| compound | functional | remark | result |
|---|---|---|---|
| amorphous In₀.₂Ge₀.₃As₀.₁₂Te₀.₃₈ | r²SCAN+rVV10 | a learned potential made the glass | mass density (ρ) 5.689 g/cm^3; Young's modulus 34.1 GPa; mean coordination 3.36; bond length (mean) 2.736 angstrom; formation energy -0.0634 eV per atom |
| amorphous Co₀.₈₈P₀.₁₂ | r2SCAN meta-GGA | a learned potential made the glass | mass density (ρ) 8.441 g/cm^3; mean coordination 12.3; bond length (mean) 2.488 angstrom; formation energy -0.00793 eV per atom |
| amorphous lanthanum silicon tantalum oxynitride (Si/(La+Si+Ta) = 0.37, Ta/(La+Si+Ta) = 0.13, N/(N+O) = 0.2) | a learned potential | - | mass density (ρ) 5.487 g/cm^3; atomic number density 67.82 atoms/nm³; mean cation coordination number 5.833 |
| amorphous In₀.₁₁Ge₀.₂₅Si₀.₀₅Se₀.₅₉ | r²SCAN+rVV10 | a learned potential made the glass | mass density (ρ) 4.693 g/cm^3; Young's modulus 25.6 GPa; mean coordination 3.03; bond length (mean) 2.517 angstrom; formation energy -0.314 eV per atom |
| amorphous Si35Mg34Al25Ti6 oxynitride with 28% N | r2SCAN meta-GGA | a learned potential made the glass | formation energy -2.431 eV per atom |
| amorphous La60Nb40 oxide | r²SCAN with HSE06's shift | a learned potential made the glass | computed Eg (Tauc) 4.71 eV; index of refraction at 633 nm 2.078 |
| amorphous Ga₀.₂Ge₀.₁Sb₀.₃₂Te₀.₃₈ | r²SCAN with HSE06's shift | a learned potential made the glass; this method failed a lab check: Tauc gap, between like materials | computed Eg (Tauc) 0.508 eV |
| amorphous Si₀.₈₄Al₀.₁₆O₁.₉₂ | r2SCAN meta-GGA | a learned potential made the glass | DC dielectric constant 4.29 |
| amorphous Fe65Ga19B16 | r2SCAN meta-GGA | a learned potential made the glass | mass density (ρ) 7.448 g/cm^3; mean coordination 12.0; bond length (mean) 2.519 angstrom; formation energy -0.00158 eV per atom |
| amorphous Zr51Ti32La17 oxide | r²SCAN with HSE06's shift | a learned potential made the glass | computed Eg (Tauc) 4.41 eV; index of refraction at 633 nm 2.231 |
| amorphous Sb₀.₄₉Se₀.₂₄S₀.₂₇ | r²SCAN with HSE06's shift | a learned potential made the glass | index of refraction at 1550 nm 3.437 |
| amorphous Si₀.₅₆B₀.₂₇K₀.₁₇O₁.₆₁ | r²SCAN+rVV10 | a learned potential made the glass | bond length (mean) 1.930 angstrom; formation energy -2.79 eV per atom |
| amorphous Si₀.₅₄La₀.₃₅Ti₀.₁₁O₁.₈₂₅ | r²SCAN with HSE06's shift | a learned potential made the glass | computed Eg (Tauc) 4.91 eV; index of refraction at 633 nm 1.797 |
| amorphous Si95B5 oxynitride with 95% N | r2SCAN meta-GGA | a learned potential made the glass | DC dielectric constant 8.23 |
| amorphous silicon zirconium barium oxynitride (Zr/(Si+Zr+Ba) = 0.17, Ba/(Si+Zr+Ba) = 0.12, N/(N+O) = 0.5) | r2SCAN meta-GGA | a learned potential made the glass | DC dielectric constant 10.8 |
| amorphous Hf₀.₅Ti₀.₄₂Zr₀.₀₈O₂ | r²SCAN with HSE06's shift | a learned potential made the glass | computed Eg (Tauc) 4.32 eV; index of refraction at 633 nm 2.202 |